Calculated properties

At the detailed balance with unit sticking on RPBE//rev-vdW-DF2 level, adsorbed F atom on Ru(0001) (remark: the same calculation in rev-vdW-DF2 missed its lab check on binding energies) shows a log10 of the desorption rate constant in s⁻¹ (200 °C) of -25.0, a log10 of the desorption rate constant in s⁻¹ (300 °C) of -18.2 and a log10 of the desorption rate constant in s⁻¹ (400 °C) of -13.4.
According to CCSD(T)//ωB97X-D3(BJ), the gas-phase dissociative ionization e⁻ + LuH3 → LuH2⁺ + H + 2 e⁻ (remark: not checked against measurements) has a thermochemical threshold energy at 0 K of 9.47 eV.
According to ωB97M-V//ωB97X-D3(BJ), the gas-phase electron-impact dissociative ionization CBr2I2 + e⁻ → Br⁺ + CBrI2 + 2e⁻ has a thermochemical threshold energy at 0 K of 13.88 eV.
At the optB88-vdW//rev-vdW-DF2 level, a layer of oxygen atoms adsorbed on the silicon-terminated (021) face of ZrSi2 (indexed with c < a < b) (slab cell with a surface area of 0.92 nm²) (remark: not checked against measurements; the surface itself rearranges; may be far too high, as forms that rebuild the surface were set aside) shows a mean formation energy per adsorbate (15.3 per nm², against O2(g)) of -3.92 eV and a mean formation energy per adsorbate (17.5 per nm², against O2(g)) of -3.92 eV.
At the harmonic transition-state theory on r2SCAN+rVV10//rev-vdW-DF2 level, *SiBrN(CH3)2 → *N(CH3)2 + *SiBr on the Si-terminated (10-12) facet of NbSi2 (remark: the same calculation in rev-vdW-DF2 missed its lab check on barriers) shows a log10 of the forward rate constant in s⁻¹ (200 °C) of 9.3, a log10 of the forward rate constant in s⁻¹ (300 °C) of 10.0, a log10 of the forward rate constant in s⁻¹ (400 °C) of 10.5 and a log10 of the backward rate constant in s⁻¹ (300 °C, per site at unit coverages) of 6.4.
At the r2SCAN+rVV10 level, tetragonal (P42/nmc) Hf0.5Zr0.5O2 with Ba on 3.12% of the cation sites and compensating vacancies on 1.56% of the O sites (clamped to the polar phase's (111) plane at +2% biaxial strain, in its own lowest orientation, one quasi-random Zr16Hf15BaO63 cell) (remark: not checked against measurements; the tetragonal cell is distorted, and is tetragonal only on average) shows a mean optical permittivity of 4.87.
At the RPBE//rev-vdW-DF2 level, Al(CH3)I adsorbate on the aluminum-terminated (001) face of θ-CuAl2 (remark: the same calculation in rev-vdW-DF2 missed its lab check) shows a formation energy (against Al(s), CH4(g), HI(g) and H2(g)) of -0.94 eV.
At the ωB97M-V//ωB97X-D3(BJ) level, gaseous GeMe(tBu) (name: (tert-butyl)(methyl)germanium) (remark: not checked against measurements) shows an adiabatic ionization energy of 7.39 eV.
According to HSE06 on r2SCAN geometries, P63mc 4H-SiC with 2.08% P occupancy of the C sublattice (1.0×10²¹ cm⁻³) (periodic supercell, dopant charge state q = 0, h site next to 4 Si, undoped r2SCAN cell parameters, site point group 3m, SOC not included) (remark: this method missed its lab check; another form is close in energy, and other methods may prefer it) has a calculated change in the band gap on doping (between the host-like band edges) of -0.111 eV.
At the r2SCAN+rVV10 level, polar orthorhombic (Pca21) ZrO2 with Pb on 6.25% of the cation sites and compensating vacancies on 3.12% of the O sites (zero stress, single Zr30Pb2O62 SQS, homogeneous polarization switching via Pbcm, O ions crossing the cation planes) shows a volume per cation site (at the transition state) of 33.48 Å³ and a calculated band gap (at the transition state) of 3.2 eV.
At the r2SCAN+rVV10 level, the etch step Cl2(g) → Cl (on 1 O) + Cl (on 1 Zn) (Cl2 breaking its Cl-Cl bond) on unterminated a-InGaZnO4 slab (A_cell = 1.16 nm²) (remark: not checked against measurements; one patch of a glass that a learned potential made) shows an adsorption energy before reaction (negative if bound) of -0.72 eV and a reaction energy (from the separated reactants to the product) of -1.28 eV.
At the BEEF-vdW on rev-vdW-DF2 geometries level, an ordered monolayer of the thiol C8H18S (R-SH → RS* + ½ H2, R = octyl) on bare W(110) (4.04 molecules per nm², 2 per cell) (remark: this kind of calculation missed its lab check; such changes were mostly too negative) shows a change in work function on coating of -1.94 eV.